{"formula": "monoclinic CaSrBa2Te4", "sg": "P2/m", "xc": "r2SCAN+rVV10", "remark": "doubtful: it includes the strain energy of another functional's geometry", "energy of mixing from BaSrTe2 and BaCaTe2 in the R-3m structure [meV/atom]": 5.128}
{"formula": "rhombohedral Ca3SrBa4Te8", "sg": "R-3m", "xc": "HSE06 hybrid DFT", "remark": "doubtful: it includes the strain energy of another functional's geometry", "energy of mixing from BaSrTe2 and BaCaTe2 in the R-3m structure [meV/atom]": 3.626}
{"formula": "rhombohedral CaSr3Ba4Te8", "sg": "R-3m", "xc": "TM", "remark": "doubtful: it includes the strain energy of another functional's geometry", "energy of mixing from BaSrTe2 and BaCaTe2 in the R-3m structure [meV/atom]": 3.742}